DFT results

Within HSE06-D3//r²SCAN+rVV10, NH2 adsorbed on bare In0.5Ga0.5As(110) (coverage 0.69 per nm², intact) (remark: the same calculation in r2SCAN+rVV10 missed its lab check; the alloy is an ordered stand-in) is found to have an electronic adsorption energy ΔE_ads, exothermic negative of -1.82 eV.

Within PBE0-D3(BJ)/SMD//B3LYP-D4, the aqueous cleavage of the Ge-Ge bond of GeH(GeH3)F-GeH3 (a cluster model of germanium) by HF2⁻ (3 further explicit waters, etchant at 1 mol/L, associative path) (remark: this method missed its lab check; the change with temperature is unreliable; ωB97M-V's barriers for Ge and SiGe are far above those from measured etch rates) is found to have a log₁₀(k_TST/s⁻¹) per bond (80 °C, [etchant] = 1 M) of -9.3.

the gas-phase ion-pair formation e⁻ + Sn(SiH3)2 → Sn(SiH3)⁺ + SiH3⁻ + e⁻ was studied in PBE0-D3(BJ)//ωB97X-D3(BJ) (remark: not checked against measurements), where its thermochemical onset at 0 K equals 8.05 eV.

Within r²SCAN on r²SCAN+rVV10 geometries, an isolated slab of 3 cation layers cleaved from bulk brookite TiO2 parallel to (010) (indexed on a 9.2 × 5.4 × 5.1 Å cell, bare) (remark: not checked against measurements; these methods wrongly put other TiO2 phases below rutile) is found to have a relative energy with respect to the bulk rutile phase (P42/mnm) of 473.8 meV per cation and a bulk energy of the corresponding polymorph with respect to rutile (P42/mnm) of -28.7 meV per cation.

Within PBE0-D3(BJ)//ωB97X-D3(BJ), the gas-phase dissociative electron attachment e⁻ + GeCl2(NEt2) → GeCl(NEt2)⁻ + Cl (remark: not checked against measurements) is found to have a thermochemical onset at 0 K of 1.53 eV.

Sn–O bond cleavage in Sn(OH)3-OSn(OH)3 (a cluster model of SnO2) by HF in aqueous solution (3 further explicit waters, etchant at 1 mol/L, a path on which the metal first binds the new group) was studied in ωB97M-V/C-PCM//B3LYP-D4 (remark: this method missed its lab check; the metal has fewer neighbors than in many solids, so may react far more easily than its film; the metal may hold too few waters; ωB97M-V's barriers on metals are below measured ones; forms with a further bridge, which can be much lower, were left out), where its free energy of activation ΔG_act (25 °C, max. rise from reactants or any prior minimum) equals 43.8 kJ mol⁻¹ and its log₁₀(k_TST/s⁻¹) per bond (25 °C, [etchant] = 1 M) equals 5.1.

Within r²SCAN ΔSCF on r²SCAN+rVV10 geometries, a C atom (in C6H7; bonded to 3 C, and to Si of the surface) of reacted Pt(MeCp)Me3 (split into C8H13Pt (on Si) and CH3 (on Si)) on bare Si(100), with buckled dimers (p(2×2)) (coverage 0.85 per nm²) (remark: not checked against measurements; other products may be lower) is found to have a core-level C 1s binding-energy shift (relative to C bonded to 3 C and Pt in gaseous Pt(MeCp)Me3) of -0.69 eV, an initial-state part of the C 1s shift (relative to C bonded to 3 C and Pt in gaseous Pt(MeCp)Me3) of 0.81 eV and a final-state (screening) part of the C 1s shift (relative to C bonded to 3 C and Pt in gaseous Pt(MeCp)Me3) of -1.50 eV.

the gas-phase reaction HfCl2(NH2)2 → HfCl(NH2)2 + Cl was studied in ωB97M(2)//PBE0-D3(BJ) (remark: not checked against measurements), where its reaction enthalpy for bond cleavage at 298 K equals 517.3 kJ mol⁻¹.

The B_O defect in bixbyite yttrium sesquioxide was studied in r²SCAN with HSE06 band edges (remark: the host's gap may be too narrow; the carriers probably lie mostly on the host's atoms), where its (+2/+3) charge transition level above the VBM equals 3.49 eV, its (+2/+3) charge transition level below the CBM equals 2.17 eV, its (0/+2) charge transition level above the VBM equals 4.13 eV and its (0/+2) charge transition level below the CBM equals 1.52 eV.

Within r²SCAN-D4//ωB97X-D3(BJ), gaseous RhCp(N2) (name: (cyclopentadienyl)(dinitrogen)rhodium) (remark: the singlet is spin-contaminated, so the true gap may differ much; a ground state's spin is unsure) is found to have a ΔE_elec(singlet − triplet) of 0.12 eV.

the gas-phase dissociation WOF⁻ → WF + O⁻ was studied in ωB97M-V//ωB97X-D3(BJ) (remark: not checked against measurements; a ground state's spin is unsure), where its D(0 K) equals 8.09 eV.

A surface Hf atom (bonded to 5 F and 3 O; 2.1 Å below the adsorbate-free surface's top heavy atom) beside reacted HfI4 (split into HfI3 (on F) and I (on Hf)) on fluorinated m-HfO2(-111) at a coverage of 18.3 F atoms nm⁻² (coverage 0.76 per nm²) was studied in PBEsol ΔSCF on r²SCAN+rVV10 geometries (remark: its lab check passed, but had no case like this; the surface is metastable, as it has a lower form; other products may be lower; less sure for a transition metal in a compound), where its ΔEB(Hf 4f7/2) relative to the substrate line equals 0.39 eV.